First-principles data

crystal	symmetry	system	functional	remark	surface energy σ [J/m²]
Be2ZnTe3(010)	#9	slab thickness = 12.2 Å	DFT-LDA	doubtful: it includes the strain energy of another functional's geometry	0.6
BaAg3In	I4mm	(100) surface, 10.0 Å film	MACE-MPA-0 (machine-learned potential)	-	0.5